DFT results

| compound | space group | method | remark | total magnetic moment per atom [μ_B/atom] |
|---|---|---|---|---|
| EuRh3C | Pm-3m, #221 | DFT (r2SCAN) | - | 0.00 |
| CsCaMg3P3 | Pmm2, #25 | HSEsol | - | 0.00 |
| Ni2FeOF5 | I41md, #109 | r2SCAN+U | the magnetic order is undecided | 0.00 |
| BaHg2ZnSe4 | I222, #23 | r2SCAN+rVV10 | - | 0.00 |
| BaPdO2 | Cmcm, #63 | hybrid DFT (HSE06) | - | 0.00 |
| wurtz-stannite Li2CdSiS4 | - | hybrid DFT (HSE06) | - | 0.00 |
| NiBe | Fd-3m | DFT (r2SCAN) | - | 0.00 |
| SrMnF6 | R-3m, #166 | r2SCAN+U | - | 0.38 |
| Fe3O5(OH) | Cmc21, #36 | r2SCAN+U | - | 0.00 |
| Na2Ti2TeO8 | P43212, #96 | r2SCAN+rVV10 | - | 0.00 |
| TiVNi6 | P63/mmc, #194 | DFT (r2SCAN) | - | 0.13 |
| RbAlTiO4 | I-4 | DFT (r2SCAN) | - | 0.00 |
| Eu2YBe2Si4 | Cmmm, #65 | DFT (r2SCAN) | - | 1.59 |
| Tl3OI | P63/mmc | r2SCAN+rVV10 | - | 0.00 |
| Li4Rh2ZnPb | I-42d | DFT (r2SCAN) | - | 0.00 |
| RbCr2F6 | P4mm | r2SCAN+U | - | 0.00 |